DFT results

HSE06 run on O vacancy near the SiO₂/GaN interface, polar faces of GaN, 3.0 Å into the amorphous SiO2 from interface 1, the Ga face, (0001), of GaN against SiO2, total charge 0, reaction: among the atoms of Si-Si + a free H atom, a step that breaks Ga-O and forms Si-H (remark: one path at one site in one model; not checked against measurements) finished: energy of the final state relative to the neutral site alone and a free H atom = -1.63 eV